First-principles data

[r2SCAN] U₂Os₃Si₅ (C2/c): resistivity–mean free path product along the worst axis = 90.7 ×10⁻¹⁶ Ω m²